- amorphous InGaZnO$_{4}$, In atom (bonded to 5 O; 3.88 Å from the defect) at interstitial H (charge -1; as H on metal; nearest metals Ga at 1.6 Å, Zn at 1.8 Å, Zn at 2.9 Å, Ga at 3.1 Å and Zn at 3.5 Å): HSE06 on r²SCAN geometries (remark: such values missed their lab check, which had only other elements; a learned potential made the glass; usually not the lowest form at this charge; includes a lasting rearrangement of the glass) ¹¹⁵In C_Q 263 MHz
- amorphous phase of In-Ga-Zn-O with 10:1:1 cation stoichiometry, In atom (bonded to 6 O; 3.37 Å from the defect) at an O vacancy holding one H (charge +1; as H on metal; the missing O was bonded to 4 In; nearest metals In at 2.1 Å, In at 2.2 Å, In at 2.3 Å, In at 2.6 Å and In at 3.5 Å): DFT-r2SCAN (remark: such values missed their lab check, which had only other elements; a learned potential made the glass) ¹¹⁵In C_Q 192 MHz, quadrupolar asymmetry parameter η$_{Q}$ 0.21
- amorphous phase of In-Ga-Zn-O with 4:2:3 cation stoichiometry, In atom (bonded to 5 O and 1 H; to 6 O without the defect; 2.00 Å from the defect) at an O vacancy holding one H (charge +1; as H on metal; the missing O was bonded to 2 In and 2 Zn; nearest metals In at 2.0 Å, Zn at 2.2 Å, In at 2.3 Å, Zn at 2.6 Å and In at 3.4 Å): HSE06 on r²SCAN geometries (remark: such values missed their lab check, which had only other elements; a learned potential made the glass) ¹¹⁵In C_Q 158 MHz
- amorphous In$_{2}$O$_{3}$, In atom (bonded to 5 O; 3.22 Å from the defect) at interstitial H (charge -1; as a hydroxyl; nearest metals In at 2.6 Å, In at 2.6 Å, In at 2.8 Å, In at 2.9 Å and In at 3.0 Å): DFT-r2SCAN (remark: such values missed their lab check, which had only other elements; a learned potential made the glass; it may ionize in a larger cell; metals trap two of the electrons, and in HSE06 such forms are almost never as stable as charge +1; includes a lasting rearrangement of the glass) ¹¹⁵In C_Q 286 MHz, quadrupolar asymmetry parameter η$_{Q}$ 0.26
- amorphous In-Ga-Zn oxide (In:Ga:Zn = 5:1:3), In atom (bonded to 5 O; 3.77 Å from the defect) at interstitial H (charge -1; as H on metal; nearest metals Zn at 1.7 Å, Ga at 1.7 Å, Zn at 2.8 Å, Zn at 2.9 Å and Ga at 3.1 Å): LAK on r²SCAN geometries (remark: such values missed their lab check, which had only other elements; a learned potential made the glass; usually not the lowest form at this charge; includes a lasting rearrangement of the glass) ¹¹⁵In C_Q -403 MHz
- amorphous phase of In-Ga-Zn-O with 2:1:1 cation stoichiometry, In atom (bonded to 4 O; 3.20 Å from the defect) at interstitial H (charge +1; as a hydroxyl; nearest metals Zn at 2.5 Å, In at 2.7 Å, In at 2.8 Å, In at 3.2 Å and In at 3.2 Å): DFT-r2SCAN (remark: such values missed their lab check, which had only other elements; a learned potential made the glass; the sign means little, as η is near 1) ¹¹⁵In C_Q 228 MHz, quadrupolar asymmetry parameter η$_{Q}$ 0.91
- amorphous In-Ga oxide (In:Ga = 3:1), In atom (bonded to 6 O at 2.11 to 2.32 Å), defect-free, quenched sample 4: LAK on r²SCAN geometries (remark: such values missed their lab check, which had only other elements; a learned potential made the glass) ¹¹⁵In C_Q 114 MHz
- amorphous In-Zn oxide (In:Zn = 2:1), In atom (bonded to 5 O; 2.70 Å from the defect) at interstitial H (charge +1; as a hydroxyl; nearest metals Zn at 2.7 Å, In at 2.7 Å, In at 2.9 Å, Zn at 3.0 Å and In at 3.2 Å): LAK on r²SCAN geometries (remark: such values missed their lab check, which had only other elements; a learned potential made the glass; the sign means little, as η is near 1) ¹¹⁵In C_Q -212 MHz